{"compound": "tetragonal HfSeH2", "space_group": "I4mm", "method": "PET-OMat-S (machine-learned potential)", "lowest zone-center optical phonon frequency (negative if imaginary) [1/cm]": 158.1}
{"compound": "tetragonal RuPt", "space_group": "P4/mmm", "system": "shear strain of +1.8% between the [100] and [001] directions", "method": "vdW-DF3-opt2", "lowest zone-center optical phonon frequency (negative if imaginary) [1/cm]": 157.6}